DFT results

| Formula | Space group | Case | Method | Result |
|---|---|---|---|---|
| (11-20) In3CuAg4 surface | #156 | thickness t = 6.1 Å | SevenNet-0 (machine-learned potential) | surface formation energy 0.5 J/m² |
| Al2InAs3 | #9 | - | r2SCAN | unit-cell edge length a 7.116 Å; b lattice parameter 12.35 Å; unit-cell parameter c 7.106 Å |